Computed values

α-cristobalite SiO2(101) with 4.9 single silanols per nm², band of the Si-O stretch of OH bonded to Hf and Si (one mode per cell) at the reacting site after the step O-HfCl3* + H2S → O-HfCl2(SH)* + HCl (earlier: HfCl4 binds at O-H and loses Cl as HCl), 1.6 nm² cell by DFT-PBEsol (remark: not checked against measurements; the product may have lower forms) -> per-cell infrared absorption intensity for light polarized normal to the surface 51 km/mol
hydroxylated α-Al$_{2}$O$_{3}$(0001) (15.3 bridging OH/nm²), band of the bend of OH bonded to two Al (the 3rd highest in wavenumber of 4 such; one mode per cell) at the reacting site after the step O-H* + MoF6 → O-MoF5* + HF, cell covering 1.4 square nanometres by DFT-PBEsol (remark: not checked against measurements; the product may have lower forms) -> per-cell infrared absorption intensity for light polarized normal to the surface 9.5 km/mol
β-phase Si$_{3}$N$_{4}$ (10$\bar{1}$0) surface with areal densities of 4.5 NH$_{2}$/nm² and 4.5 NH/nm², band of the scissor of NH2 bonded to Si (6 modes per cell) at the reacting site before the step N-H* + HfCl4 → N-HfCl3* + HCl, cell covering 1.3 square nanometres by DFT-PBEsol (remark: not checked against measurements) -> per-cell infrared absorption intensity for light polarized normal to the surface 110 km/mol
otherwise clean Si(001)-2×1, band of the wag of SiH2 bonded to two Ge (one mode per cell) at the reacting site before the step SiH2* → SiH* + H* (bridging neighbouring atoms of two dimers in one row (Ge and Ge)), 2.4 nm² cell by rev-vdW-DF2 (remark: not checked against measurements) -> per-cell infrared absorption intensity for light polarized normal to the surface 0.0 km/mol
clean Ru(0001), band of the in-plane vibration of H bonded to three Ru (the lower in wavenumber of 2 such; one mode per cell) at the reacting site before the step SiH3* → SiH2* + H* (earlier: SiH4 dissociates at its bond to H), cell covering 1.0 square nanometres by r²SCAN+rVV10 (remark: not checked against measurements; other bonds also changed, which the equation doesn't show) -> per-cell infrared absorption intensity for light polarized normal to the surface 0.0 km/mol
amorphous InGaZnO4 with 6.9 OH per nm², band of the bend of OH bonded to Ga (mixed with the bend of OH bonded to two Zn; one mode per cell) at the reacting site before the step O-H* + O-SiH3* → (O)2SiH2* + H2 (earlier: SiH3(NiPr2) binds at O-H and loses NiPr2 as HNiPr2), 1.2 nm² cell by rev-vdW-DF2 (remark: not checked against measurements; one small patch, and a learned potential made the glass) -> per-cell infrared absorption intensity for light polarized normal to the surface 6.0 km/mol
clean W(110), band of the bend of CH bonded to two C and Ru (mixed with the C-C stretch of CH bonded to two C and Ru; the 3rd highest in wavenumber of 6 such; 2 modes per cell) at the reacting site after the step RuCp2 → Ru(C5H5)* + C5H5*, cell covering 1.1 square nanometres by DFT-PBEsol (remark: not checked against measurements; the product may have lower forms) -> per-cell infrared absorption intensity for light polarized normal to the surface 0.3 km/mol
clean Mo(110), band of the skeletal bend at CH bonded to two C and three Mo (the 5th highest in wavenumber of 5 such; one mode per cell) at the reacting site after the step Pt(MeCp)Me3 → Pt(MeCp)Me2* + Me*, cell covering 1.1 square nanometres by DFT-PBEsol (remark: not checked against measurements; other bonds also changed, which the equation doesn't show; the product may have lower forms) -> per-cell infrared absorption intensity for light polarized normal to the surface 0.0 km/mol